| Crystal | Space group | System | Functional | Remark | Result | lab value |
|---|---|---|---|---|---|---|
| Li2MgGeTe4 | I-4 | (100) slab | r²SCAN+rVV10 | - | VBM depth below vacuum 5.47 eV | - |
| CsCl-type SrO | - | - | r2SCAN | - | theoretical E_g 3.31 eV | SrO (Fm-3m): band gap 5.77 eV |
| MgZnSi2P4 | I-4 | - | r²SCANh | - | net spin moment 0.00 μ_B/atom | - |
| ZnBeO2 (zinc beryllium oxide) | I-42d | - | HSEsol | - | electronic part of the relative permittivity (ε_el) 3.43; lowest zone-centre optical mode frequency 180 1/cm; highest zone-centre vibrational frequency including the LO shift 926 1/cm | - |
| MgGeP2 | I-42d | - | r²SCAN+rVV10 | - | max. AOFM for longitudinal acoustic waves 15.33 10⁻¹⁵ s³/kg; maximum Brillouin figure of merit n⁷p²/(ρv) 70.2 10⁻⁹ m² s/kg; pressure dependence of the mean index of refraction d⟨n⟩/dP -7.01 10⁻³ per GPa; max. stress optical coefficient (SOC) 32.7 per TPa | - |
| Sr3Al3N5 (strontium aluminum nitride) | P-1 | - | r2SCAN | - | electronic part of the relative permittivity (ε_el) 4.89; lowest zone-centre optical mode frequency 72 1/cm; highest zone-centre vibrational frequency including the LO shift 818 1/cm; mean polar phonon frequency 133 1/cm | - |
| Zr3BeO (zirconium beryllium oxide) | Cmcm | - | r2SCAN | - | volume 15.9 Å3/atom | - |
| intermetallic MnCo2Al4 | P4/mmm | (001) slab | r2SCAN | - | E_surf 2.19 J/m² | - |
| Al2MoO6 (aluminum molybdenum oxide) | P42/mnm | temperature: 600 | Boltzmann equation in the hybrid HSE06 | - | direction-averaged lattice thermal conductivity κ_lat at 600 K from the HSE06 phonon BTE 4.86 W/(m·K); lattice thermal conductivity along the least conductive direction at 600 K (BTE, HSE06) 4.47 W/(m·K); ratio of κ_L along the most conductive direction to that along the least conductive at 600 K (Boltzmann transport, HSE06) 1.13; mean frequency-normalised phonon linewidth at 600 K from HSE06 Boltzmann transport 6.14 %; off-diagonal share of the lattice thermal conductivity at 600 K in an HSE06 BTE calculation 25.50 % | - |
| Cs2ZnBr4 | Pnma | - | r2SCAN | - | bulk modulus K 12 GPa | - |
| stannite Cu2ZnGeS4 | - | - | r2SCAN | - | lattice thermal conductivity along the most conductive direction at 300 K (BTE, r2SCAN) 9.61 W/(m·K); κ_L(isotopically pure)/κ_L(natural) − 1 (r2SCAN, 300 K) 1.14 % | - |
| intermetallic Mn4RuGa5 | P4/mmm | - | r2SCAN | - | volume 14.2 Å3/atom | - |
| Ca2Co3O8 (calcium cobalt oxide) | P-1 | - | r²SCAN+U | - | heat of formation -1.74 eV atom⁻¹ | - |
| Cs2AgSbCl6 double perovskite | Fm-3m | (111) surface | r²SCAN+rVV10 | may be polar | E_surf 0.44 J/m² | - |
| Mg2V2O7 (magnesium vanadium oxide) | C2/c | - | HSE06 | - | heat of formation -2.65 eV atom⁻¹ | Mg2V2O7 (phase not stated): formation enthalpy -2842.2 kJ/mol, or -2.6779 eV/atom (298 K) |
| TiS (titanium sulfide) | P63/mmc | - | LDA | - | shear modulus G 106 GPa; Young's modulus 262 GPa | - |